When a (112̄0) slab of Ti₂TaNbC₃ [R3m, rhombohedral] (film 4.6 angstroms in thickness) is calculated with BLYP (remark: doubtful: it includes the strain energy of another functional's geometry), the specific surface energy is 2.7 J m-2.
When a (112̄0) slab of Mg₂HgZnS₄ [P3m1, trigonal] (film 8.0 angstroms in thickness) is calculated with r²SCAN, the specific surface energy is 0.5 J m-2.
When a (112̄0) slab of LaNiGe [P6₃/mmc, hexagonal] (film 8.2 angstroms in thickness) is calculated with LDA (remark: doubtful: it includes the strain energy of another functional's geometry), the specific surface energy is 1.5 J m-2.
We ran HSE06 on a (001) slab of NbAu₂ [I4/mmm, tetragonal] (film 6.0 angstroms in thickness) (remark: doubtful: it includes the strain energy of another functional's geometry) and found that its specific surface energy is 1.2 J m-2.
When a (100) slab of Zr₃W₃N₄ [C2, monoclinic] (film 15.7 angstroms in thickness) is calculated with HSE06 (remark: doubtful: it includes the strain energy of another functional's geometry), the specific surface energy is 2.1 J m-2.
When the (110) surface of La4PdAg3 [P4/mmm] (5.3 Å film) is calculated with r²SCAN+rVV10, the specific surface energy is 0.9 J m-2.
We ran TPSS on the (001) surface of MgB4 [Pnma] (14.8 Å film) (remark: doubtful: it includes the strain energy of another functional's geometry) and found that its specific surface energy is 2.3 J m-2.
When a (110) slab of magnesium tin nitride [I4̄2d, tetragonal] (film 8.5 angstroms in thickness) is calculated with MS1 (remark: doubtful: it includes the strain energy of another functional's geometry), the specific surface energy is 1.7 J m-2.
We ran HSE12 on a (010) slab of Sn₅BiSe₆ [C2/m, monoclinic] (film 12.4 angstroms in thickness) (remark: doubtful: it includes the strain energy of another functional's geometry) and found that its specific surface energy is 0.2 J m-2.
When a (112̄0) slab of Pt₃CuAl₆ [P3m1, trigonal] (film 6.3 angstroms in thickness) is calculated with PBEsol, the specific surface energy is 1.5 J m-2.
When the (11-20) surface of Ca2SnTe3 [P-3m1] (6.7 Å film) is calculated with LDA (remark: doubtful: it includes the strain energy of another functional's geometry), the specific surface energy is 0.7 J m-2.
When a (101) slab of tetragonal scheelite bismuth orthovanadate (film 4.7 angstroms in thickness) is calculated with HSE06, the specific surface energy is 0.1 J m-2.
We ran PBEsol on a (101) slab of AgBiOSe [P4/nmm, tetragonal] (film 7.3 angstroms in thickness) and found that its specific surface energy is 0.6 J m-2.
When a (101̄0) slab of Ca₂H₃Br [P3̄m1, trigonal] (film 10.0 angstroms in thickness) is calculated with r²SCAN, the specific surface energy is 0.9 J m-2.
When a (110) slab of YAu₈Al₂ [C2/m, monoclinic] (film 8.1 angstroms in thickness) is calculated with HSE06 (remark: doubtful: it includes the strain energy of another functional's geometry), the specific surface energy is 0.9 J m-2.
We ran PBEsol on a (110) slab of LaAuCuGa₂ [P4/nmm, tetragonal] (film 4.3 angstroms in thickness) and found that its specific surface energy is 1.2 J m-2.
We ran HSE06 on a (112̄0) slab of SnHgS₂ [R3̄m, rhombohedral] (film 5.4 angstroms in thickness) and found that its specific surface energy is 0.3 J m-2.
We ran PBEsol on the (311) surface of Ni3Si [Pm-3m] (6.3 Å film) and found that its specific surface energy is 2.6 J m-2.
We ran HSEsol+SOC on a (101̄1) slab of BaAl₂Ti₂O₈ [P3̄, trigonal] (film 8.2 angstroms in thickness) (remark: doubtful: it includes the strain energy of another functional's geometry) and found that its specific surface energy is 0.8 J m-2.
When a (100) slab of Hf₂Al [I4/mcm, tetragonal] (film 10.1 angstroms in thickness) is calculated with r²SCAN, the specific surface energy is 2.2 J m-2.
When a (001) slab of FeTeO₃F [P2₁/c, monoclinic] (film 18.5 angstroms in thickness) is calculated with r²SCAN (remark: not the ground state), the specific surface energy is 1.3 J m-2.
When a (110) slab of HfTiMoPd [P4mm, tetragonal] (film 9.1 angstroms in thickness) is calculated with r²SCAN+rVV10 (remark: doubtful: it includes the strain energy of another functional's geometry), the specific surface energy is 2.4 J m-2.
When a (110) slab of AuZn₄Ga [P4/mmm, tetragonal] (film 4.8 angstroms in thickness) is calculated with HISS (remark: doubtful: it includes the strain energy of another functional's geometry), the specific surface energy is 0.5 J m-2.
We ran PBEsol on a (112̄0) slab of MgLaAu₂Zn₂ [P3̄m1, trigonal] (film 4.5 angstroms in thickness) and found that its specific surface energy is 1.1 J m-2.